Task: estimate the ωB97X-D3(BJ) result for gaseous BiCl⁻ (doublet, anion of: bismuth monochloride).
Answer: Bi partial atomic charge (Hirshfeld) -0.56 e, Cl partial atomic charge (Hirshfeld) -0.44 e, integrated spin density on the Bi atom (Hirshfeld partitioning) 0.95 and integrated spin density on the Cl atom (Hirshfeld partitioning) 0.05

Task: estimate the ωB97X-D3(BJ) result for gaseous BiF5 (name: bismuth pentafluoride).
Answer: Bi partial atomic charge (Hirshfeld) 1.00 e and partial charge per F atom (Hirshfeld) -0.20 e